First-principles data

triclinic C14H14B2N2O12Pt [P-1, no. 2] by r²SCAN+rVV10 => Pt–O nearest-neighbor distance 2.02 Å
monoclinic BiP2O7 [P21, no. 4] by r²SCAN => P–O nearest-neighbor distance 1.52 Å, Bi–O nearest-neighbor distance 2.22 Å